Computed values

Crystal & Space group & Theory & Electronic density of states near the Fermi level (within about 0.2 eV) [states/eV per atom] & Spin polarisation in the vicinity of the Fermi level [%] & Largest local spin magnetic moment μ_spin [μB] \\
\hline
Ti3PdAg2 & P4/mmm & DFT-HSE06 & 0.553 & -5.94 & 1.085 \\